Calculated properties

OH-terminated amorphous SiO<sub>2</sub> (4.1 OH nm⁻²), surface O atom (bonded to Si, and to Ga of the adsorbate; 0.4 Å below the adsorbate-free surface's top heavy atom) beside the adsorbed product of the step O-H* + (O)2GaEt* → (O)3Ga* + C2H6 (earlier: GaEt3 binds at O-H and loses Et as C2H6, then the grafted group loses Et as C2H6 to another O-H), surface coverage 0.69 nm⁻² by r2SCAN+rVV10 (remark: one small patch, and a learned potential made the glass; the surface is metastable, as it has a lower form; the product may have lower forms) -> length of the O–Si bond 1.61 Å, O–Ga(ads) bond length 1.76 Å